{"compound": "Hf2CuPd", "space_group": "Pmm2", "system": "3 + 3 superlattice", "method": "HSE06", "mean density of states in a window of roughly ±0.4 eV centred on EF [states/eV per atom]": 0.418}
{"compound": "rhombohedral Hf3Nb3Sn2", "space_group": "No. 148", "system": "2 + 2 superlattice", "method": "HSEsol", "mean density of states in a window of roughly ±0.4 eV centred on EF [states/eV per atom]": 0.703}
{"compound": "cubic Fe3Cd", "space_group": "No. 223", "method": "r2SCAN", "mean density of states in a window of roughly ±0.4 eV centred on EF [states/eV per atom]": 0.794, "spin polarization around the Fermi energy [%]": -61.38, "maximum site-projected spin moment [μB]": 2.922}
{"compound": "cubic barium metaplumbate", "method": "PBEsol", "mean density of states in a window of roughly ±0.4 eV centred on EF [states/eV per atom]": 0.468}
{"compound": "orthorhombic HfZrZnN", "space_group": "No. 38", "system": "1 + 1 superlattice", "method": "HSE06", "mean density of states in a window of roughly ±0.4 eV centred on EF [states/eV per atom]": 0.329}
{"compound": "tetragonal TaCoMo", "space_group": "No. 115", "system": "2 + 2 superlattice", "method": "MS-B86bl", "mean density of states in a window of roughly ±0.4 eV centred on EF [states/eV per atom]": 1.094}
{"compound": "monoclinic ZnRuPt3", "space_group": "No. 13", "system": "2 + 2 superlattice", "method": "PBEsol", "mean density of states in a window of roughly ±0.4 eV centred on EF [states/eV per atom]": 1.002}
{"compound": "cubic Cr4CoRh", "space_group": "No. 216", "system": "1 + 1 superlattice", "method": "AM05", "mean density of states in a window of roughly ±0.4 eV centred on EF [states/eV per atom]": 1.004}